K2Mg(SeO4)2·6H2O (P21/c): theory against experiment

Density
- calculated, r2SCAN meta-GGA: 2.4 g/cm³
- measured: 2.3645 g/cm³ (293 K)
- measured: 2.36 g/cm³
- measured: 2.365 g/cm³ (monoclinic)